First-principles data

MgWPt2 (space group P4/mmm), Cd substituting for Mg, 1 in 8 by r²SCAN => energy of substitution 0.8 eV
InGa5TeSe5 (space group Cm), 2D sheet, 1 ML by r2SCAN+D3(BJ) (remark: doubtful) => electron affinity 3.7 eV
Ce2SO3 (space group Pn-3m) by SevenNet-0 (machine-learned potential) => maximum zone-centre vibrational frequency of the computational cell 403.0 cm⁻¹
rock-salt SrS, (001) surface plane, 14.9 Å thick film by HSE06 => valence band maximum below the vacuum level 5.1 eV